{"formula": "KLu2CuO4 (potassium lutetium copper oxide)", "sg": "P-3m1", "xc": "r2SCAN meta-GGA", "mass per unit volume [g/cm3]": 7.23, "formation energy with respect to competing phases [meV per atom]": 28, "cohesive energy (E_coh) [eV/atom]": 5.89}